r2SCAN+rVV10 run on CdMgSe₂ (space group #8) finished: computed energy gap of the non-polar reference = 1.62 eV
r2SCAN with spin–orbit coupling run on B₄Ir₄Y (space group #86), p-type transport (remark: The undoped crystal's own electrons and holes change the coefficient by 10 μV/K or more up to 10²¹ per cm³ at 300 K, up to 10²¹ at 600 K and up to 10²¹ at 900 K, and the second set's often at heavier doping and lower temperature too. Those values hang on the overlap, and on giving electrons and holes the same relaxation time. r2SCAN can close a real gap. HSE06 gives these bands no gap) finished: peak τ-scaled power factor σS²/τ at 300 K = 0.82 ×10¹⁰ W/(m K² s), peak τ-scaled power factor σS²/τ at 600 K = 1.0 ×10¹⁰ W/(m K² s), peak τ-scaled power factor σS²/τ at 900 K = 1.6 ×10¹⁰ W/(m K² s)
DFT-PBEsol run on FeNi₄ (space group #87) finished: resistivity ρ at 300 K = 2 μΩ·cm; vs experimental value: FeNi4 (Fm-3m): resistivity 16 μΩ cm
r2SCAN+U run on Mn₂O₈SnSr₂ (space group #12), calculated at 300 K finished: lattice thermal conductivity κL = 11 W/(m·K), κ_lat without phonon-isotope scattering = 11 W/(m·K), lattice contribution to the thermal conductivity with 100 nm grains = 6.5 W/(m·K), lattice contribution to the thermal diffusivity = 4.7 mm²/s, volumetric heat capacity at constant volume = 2.37 MJ/(m³ K), mode-heat-capacity-weighted average anharmonic linewidth as a percentage of frequency = 1.1
DFT-r2SCAN run on ClF₆K₃Re (space group #127) (remark: has imaginary modes; without LO-TO splitting) finished: top zone-centre optical mode = 609 cm⁻¹
DFT-r2SCAN run on Al₂O₇Si₂ (space group #15) finished: nearest-neighbour bond length d(Si–O) = 1.59 Å, nearest-neighbour bond length d(Al–O) = 1.74 Å
DFT-r2SCAN run on Cu₂O₂Sr (space group #141) finished: F_vib including zero-point energy at 50 K = 46 meV atom⁻¹, F_vib including zero-point energy at 100 K = 42 meV atom⁻¹, F_vib including zero-point energy at 200 K = 25 meV atom⁻¹, F_vib including zero-point energy at 298 K = -2 meV atom⁻¹, F_vib including zero-point energy at 600 K = -124 meV atom⁻¹, F_vib including zero-point energy at 1000 K = -342 meV atom⁻¹
DFT-r2SCAN run on AlHSiSr (space group #156) finished: ordinary refractive index = 3.475, index of refraction for c-polarized light = 3.118
DFT-r2SCAN run on Sr3P4O13 (space group P-1) finished: one-dimensional rms displacement of Sr atoms at 298 K = 0.097 Å, one-dimensional rms displacement of P atoms at 298 K = 0.082 Å, one-dimensional rms displacement of O atoms at 298 K = 0.112 Å
r2SCAN+U run on F₇VY (space group #14) finished: Y-projected mean phonon frequency = 194 cm⁻¹, V-projected mean phonon frequency = 378 cm⁻¹, F-projected mean phonon frequency = 298 cm⁻¹
DFT-r2SCAN run on kurgantaite SrCaB₅O₉Cl·H₂O, calculated at 300 K finished: lattice thermal conductivity along the a axis = 2.0 W/(m·K), κ_lat (b axis) = 1.8 W/(m·K), lattice part of the thermal conductivity along c = 1.9 W/(m·K)
DFT-r2SCAN run on Ag₂BeGeO₄ (space group #82) finished: square of the largest thickness-shear coupling factor k = 3.5 %, maximum effective transverse piezoelectric stress constant of a clamped thin film = 0.50 C m⁻², highest figure of merit for piezoelectric energy harvesting = 2.7 GPa